Computed values

crystal & case & method & remark & E$_{ads}$ of the molecule (negative = bound) [eV] \\
\hline
bare TiN(100) & H2 adsorbed on a full inhibitor layer of diethyl sulfide (bound by Et2S → C2H5S* + C2H5*; 2.2 per nm²), 1.78 nm² cell & rev-vdW-DF2//r²SCAN+rVV10 & r2SCAN+rVV10 missed its lab check on layers' densities and losses & -0.09 \\